First-principles data

crystal; space group; theory; remark; B_0 [GPa]
Ta4AuSiC2; P-6m2; PBEsol; -; 235
Ti4CuAgAl6; C2/m; EAM (force field); doubtful: it relaxed to a cell whose proportions differ from the given one's by over 8%; 69
RbMgTlF4; I4mm; SevenNet-l3i5 (machine-learned potential); -; 32
CdZn6O7; R3m; PBEsol; -; 136